Computed values

Crystal  Symmetry  System  Theory  Remark  Result  measured
TiMoCoAl$_5$  P4/mmm  uniaxial [100] strain of +0.5%  DFT-LDA  -  near-Fermi-level density of states (DOS, window half-width ≈ 0.2 eV) 0.729 states/eV per atom; elastic strain energy 0.052 meV/atom; uniaxial stress σ (positive in tension) 0.287 GPa  -
PrYAl$_4$  F-43m  -2% isotropic strain within the (001) plane  GGA-PBE  doubtful: the cells may be in different spin or electronic states, so their differences needn't come from the stated change  near-Fermi-level density of states (DOS, window half-width ≈ 0.2 eV) 1.623 states/eV per atom; spin polarisation in the vicinity of the Fermi level 59.81 %; largest atomic spin magnetic moment 2.010 μB; elastic strain energy 6.967 meV/atom  -
CrMnSeTe  P3m1  on the lattice of CrFeSeTe  DFT-LDA  -  near-Fermi-level density of states (DOS, window half-width ≈ 0.2 eV) 0.967 states/eV per atom; average Fermi velocity 2.478 10⁵ m/s; spin polarisation in the vicinity of the Fermi level -16.56 %; largest atomic spin magnetic moment 3.072 μB  -
Pb$_2$Zr$_2$Se$_3$Te$_3$  Amm2  -  GGA-PBEsol  doubtful: the k-mesh, or the interpolation on it, may be too coarse  near-Fermi-level density of states (DOS, window half-width ≈ 0.2 eV) 0.243 states/eV per atom  -
TaPbS$_2$  P6$_3$/mmc  -  AM05  doubtful  near-Fermi-level density of states (DOS, window half-width ≈ 0.2 eV) 0.364 states/eV per atom  -
RuCu$_2$Al$_6$  I4/mmm  at 3 GPa  r2SCAN meta-GGA  -  near-Fermi-level density of states (DOS, window half-width ≈ 0.2 eV) 0.401 states/eV per atom  -
Nb$_2$C  P-3m1  -1% isotropic strain within the (0001) plane  GGA-PBEsol  -  near-Fermi-level density of states (DOS, window half-width ≈ 0.2 eV) 0.453 states/eV per atom; elastic strain energy 4.320 meV/atom; half-trace of the in-plane stress tensor (compression negative) -5.179 GPa  -
KCd$_4$As$_3$  R-3m  -  GGA-PBEsol  -  near-Fermi-level density of states (DOS, window half-width ≈ 0.2 eV) 0.041 states/eV per atom  -
LaIrGe  I41md  +1.6% uniaxial strain along [001]  r2SCAN meta-GGA  -  near-Fermi-level density of states (DOS, window half-width ≈ 0.2 eV) 0.468 states/eV per atom; elastic strain energy 2.514 meV/atom; uniaxial stress σ (positive in tension) 1.657 GPa  -
PtSe  Fm-3m  lattice fixed to that of PdSe  GGA-PBE  -  near-Fermi-level density of states (DOS, window half-width ≈ 0.2 eV) 0.502 states/eV per atom; average Fermi velocity 11.21 10⁵ m/s; arithmetic mean of the Voigt and Reuss shear moduli 32.85 GPa; aggregate Young's modulus Y (VRH) 90.76 GPa; c$_{11}$ 254.6 GPa; c$_{12}$ 64.09 GPa  -
MnRu$_6$Al  P4/mmm  lattice fixed to that of MnNi$_6$Al  GGA-PBE  -  near-Fermi-level density of states (DOS, window half-width ≈ 0.2 eV) 1.013 states/eV per atom; spin polarisation in the vicinity of the Fermi level 3.20 %; largest atomic spin magnetic moment 1.101 μB  -
CuZnO2  P3m1  at 12 GPa  GGA-PBE  -  near-Fermi-level density of states (DOS, window half-width ≈ 0.2 eV) 0.575 states/eV per atom; average Fermi velocity 2.438 10⁵ m/s  -
PdAg$_3$  P-6m2  -  DFT-LDA  -  near-Fermi-level density of states (DOS, window half-width ≈ 0.2 eV) 0.361 states/eV per atom; average Fermi velocity 8.740 10⁵ m/s; arithmetic mean of the Voigt and Reuss shear moduli 48.45 GPa; aggregate Young's modulus Y (VRH) 131.9 GPa; c$_{11}$ 241.6 GPa; c$_{12}$ 139.2 GPa  -
rutile MoO$_2$  P4$_2$/mnm  uniaxial [001] strain of +1.2%  GGA-PBE  doubtful  near-Fermi-level density of states (DOS, window half-width ≈ 0.2 eV) 0.269 states/eV per atom; spin polarisation in the vicinity of the Fermi level 73.83 %  -
bcc Nb  -  -  GGA-PBE  -  near-Fermi-level density of states (DOS, window half-width ≈ 0.2 eV) 1.529 states/eV per atom; average Fermi velocity 5.604 10⁵ m/s; arithmetic mean of the Voigt and Reuss shear moduli 26.42 GPa; aggregate Young's modulus Y (VRH) 75.35 GPa; c$_{11}$ 244.9 GPa; c$_{12}$ 132.7 GPa  shear modulus = 38.2 GPa (0 K), Young's modulus = 110 GPa (polycrystal, 293 K, cast niobium), C11 = 246.5 GPa (bcc), C12 = 132 GPa (bcc)
ZrHfCN  R3m  lattice fixed to that of ZrTaCN  WC  -  near-Fermi-level density of states (DOS, window half-width ≈ 0.2 eV) 0.233 states/eV per atom; average Fermi velocity 8.640 10⁵ m/s  -